[DFT-PBE] LaSc2N3 (P-3m1), on the lattice of YSc2N3 (remark: doubtful): density of states within about 0.2 eV of the Fermi energy = 0.070 states/eV per atom
[DFT-PBEsol] CoPd3Ge2Si2 (Pm, #6), at 3 GPa: density of states within about 0.2 eV of the Fermi energy = 0.288 states/eV per atom
[PBE+D3(BJ)] WMoS3Se (P3m1, #156), biaxially strained by -0.8% in the (0001) plane: lattice parameter a = 3.157 Å, lattice parameter c = 24.58 Å, ρ = 7.121 g cm⁻³, avg. NN distance r_NN = 2.421 Å, minimum first-shell distance around W = 2.400 Å, maximum distance from W to its first-shell neighbors = 2.523 Å
[DFT-PBEsol] TiMo2WS8 (P3m1, #156) (remark: doubtful: it includes the strain energy of another functional's geometry): ΔH_f = -1.05 eV atom⁻¹
[PET-MAD-S 1.6 (machine-learned potential)] NbBGe2 (R3m, #160) (remark: without LO-TO splitting): highest Γ-point phonon frequency = 509 cm^-1
[PET-OMat-S (machine-learned potential)] Pd2Co3 (R-3m, #166), biaxially strained by +1.6% in the (001) plane: volume = 13.2 Å^3/atom
[DFT (r2SCAN)] Ti6BC3 (Amm2): ρ = 5.090 g cm⁻³, avg. NN distance r_NN = 2.156 Å, lattice parameter a = 3.129 Å, unit-cell parameter b = 8.617 Å, lattice parameter c = 8.084 Å, mean first-shell distance ⟨R⟩ for the Ti site = 2.440 Å
[DFT-PBE] La2ScTiO6 (P4/mmm, #123): lattice parameter a = 5.679 Å, lattice parameter c = 4.021 Å, ρ = 5.975 g cm⁻³, avg. NN distance r_NN = 2.151 Å, minimum first-shell distance around O = 1.960 Å, maximum distance from O to its first-shell neighbors = 2.056 Å